Simulation summary

We ran TASK on r2SCAN+rVV10 geometries on a short-circuited Pt(111)/Hf₀.₅Zr₀.₅O₂(111)/Pt(111) capacitor with the film in the ferroelectric Pca2_1 phase (6 cation planes thick, ordered alloy, fcc Pt strained to fit the film, abrupt single-domain model, polarization counted from cubic fluorite, with 1 O removed for each outermost cation at its top interface) (remark: not checked against measurements; an electrode reconstructed; such voltages were far off in lab checks, mostly with the wrong sign) and found that its (φn^top − φn^bottom)/e at zero displacement field is -1.10 V.

We ran HISS on C on O's site in HfO2 in Pca21 (on the O site with 4 Hf neighbours at a mean 2.18 Å, net spin 1 μB at charge +5 and 0 μB at charge +4) (remark: it has rearranged away from the named sites; one charge is never the lowest (negative U); an unsure charge correction; a lower structure may be missing; such values missed their lab check) and found that its emission FWHM at 0 K for electron capture in charge state +5 is 0.68 eV.

When an N atom (bonded to 3 Si at 1.70 to 1.77 Å; 2.5 Å from the defect's centre; 0.4 Å into the amorphous Si4O5N2 from the interface) at an O vacancy with added NH (charge 0; 0.2 Å into the amorphous Si4O5N2 from the interface) in a stack of Si₄O₅N₂-on-silicon system with (001) substrate orientation is calculated with PBEsol ΔSCF on HSE06 geometries (remark: atoms' shifts narrowly missed their lab check; one small model of the interface), the N 1s binding energy shift relative to the average inside the defect-free amorphous Si₄O₅N₂ is -0.62 eV, the initial-state contribution to the N 1s core-level shift relative to the mean line position inside defect-free amorphous Si₄O₅N₂ is -0.01 eV and the N 1s CLS, screening part (ref. mean line inside defect-free a-Si₄O₅N₂) is -0.61 eV.

When a Ga atom (bonded to 3 O and 1 H; to 4 O without the defect; 1.74 Å from the defect) at an O vacancy holding one H (charge +1; as H on metal; the missing O was bonded to 2 Ga and 1 Zn; nearest metals Ga at 1.9 Å, Ga at 2.0 Å, Zn at 2.6 Å, Zn at 3.0 Å and Zn at 3.4 Å) in amorphous Ga-Zn-O with Ga:Zn = 1:5 is calculated with LAK on r2SCAN geometries (remark: such values missed their lab check; a learned potential made the glass), the ⁷¹Ga quadrupolar coupling constant C_Q is 22.2 MHz.

When the etch step (*CH2)2(*O)SiF + H2O(g) → (*CH2)2SiF(OH) + *OH (H2O breaking the Si-O back bond; CH2 in place of two of the site's O neighbours) on α-cristobalite SiO₂ cut along the (101) plane and hydroxylated to 4.9 Q³ Si–OH groups per nm² (1.63 nm² cell) is calculated with r2SCAN+rVV10, the new Si-O bond length in the product is 1.68 Å and the new O-H bond length in the product is 0.97 Å.

We ran binary-encounter-Bethe (BEB) theory on Hartree-Fock orbitals with an ωB97M-V threshold on gaseous SiF2(NEtMe) (name: (ethylmethylamido)difluorosilicon) (remark: this method missed its lab check) and found that its peak electron-impact total ionization cross section (TICS) is 13.8 Å².

When the F_O defect in a-In-Ga-Zn-O with a cation ratio of In:Ga:Zn = 5:1:3 (at an O site originally bonded to Ga at 1.88 Å, In at 2.16 Å, In at 2.18 Å, In at 2.23 Å) is calculated with HISS (remark: a learned potential made the glass; not checked against measurements; one site in one model), the Fermi level, counted upwards from the conduction band minimum, at which the ion takes two electrons and parts into a neutral O vacancy and a distant ion (charge +1) is 0.74 eV.

We ran ωB97M-V//ωB97X-D3(BJ) on the gas-phase dissociative electron attachment e⁻ + IrCp(CO)(thf) → Ir(CO)(thf)⁻ + Cp (thf: tetrahydrofuran) (remark: not checked against measurements) and found that its Eth (thermochemical, 0 K) is 2.58 eV.